Calculated properties

- W3Be2B2 in Immm: r²SCAN mass density 13.85 g/cc, E<sub>compound</sub> − E<sub>competing</sub> phases 51 meV/atom, cohesive energy E<sub>c</sub> 6.58 eV/atom, N(E<sub>F</sub>) 0.26 per eV per atom
- LaBe2Al in R3m: GGA-PBEsol net magnetization 0.0 Bohr magnetons per atom